Simulation summary

With r2SCAN, we obtain for the (011) surface of Ag3SF (space group Pnma) (remark: on (011), nearest to Ag and F) a r2SCAN E_act for surface dissociation of H2 (gas-phase initial state) of 0.35 eV, a r2SCAN activation energy for dissociation of adsorbed H2 of 0.42 eV, a H2 dissociation TS energy (r2SCAN) of 0.35 eV and a r2SCAN energy of H2 fragments coadsorbed on neighboring sites of -0.17 eV.
With r2SCAN, we obtain for Co2ZrScSi2 (space group #31) a shear modulus μ of 91 GPa and an elastic modulus (E) of 226 GPa.
Calculations on ZrMgS3 (space group #148) with r2SCAN+rVV10 yield a calculated E_gap of 1.87 eV.
With r2SCAN, we obtain for AlGaF6 (110) (space group #225) a surface energy of 0.93 J/m2.
With r2SCAN, we obtain for the (0001) surface of C14 FeBe2 (space group P63/mmc) a ΔE_ads of undissociated N2 at the r²SCAN level of -0.78 eV.
Calculations on Ir2Si (space group #10) with r2SCAN yield an incompressibility of 305 GPa.
With r2SCAN, we obtain for Ir3Si7 (space group Im-3m) a shear modulus μ of 126 GPa and an elastic modulus (E) of 315 GPa.
With r2SCAN+rVV10, we obtain for Cu2MnBa2 (space group #156) a formation energy per atom of 0.07 eV per atom.
Calculations on the (10-17) surface of Hf2N (space group R-3m) with r2SCAN yield a workfunction of 3.71 eV.
With r2SCAN+rVV10, we obtain for LaCsO2 (space group #194) a V/N of 20.8 Å^3/atom.
With r2SCAN, we obtain for dolomite-type SrSn(BO3)2 (space group R-3) a shear modulus μ of 53 GPa and an elastic modulus (E) of 138 GPa.
Calculations on Hf3La2 (space group #63) with r2SCAN yield a V/N of 28.8 Å^3/atom.